cubic BiAgSrBa [F-43m], at 2 GPa | PET-OMat-S (machine-learned potential) | wavenumber of the lowest-lying optical phonon at the Brillouin zone centre (negative if imaginary) 58.81 cm⁻¹
Ta3In [Pm-3n] | MS-PBEl | density of electronic states g(E) within roughly 0.2 eV on either side of the Fermi level 1.445 states/eV per atom
rhombohedral ordered SnSe0.2Te0.8 [R-3m], on the lattice of Pb5SeTe4 | DFT-PBEsol | calculated bandgap 0.00 eV
CsRbLi2Hg2Se4 [Cmm2] | DFT-PBEsol | wavenumber of the lowest-lying optical phonon at the Brillouin zone centre (negative if imaginary) 26.38 cm⁻¹ | mean high-frequency relative permittivity 5.214 | orientationally averaged refractive index in the long-wavelength limit 2.283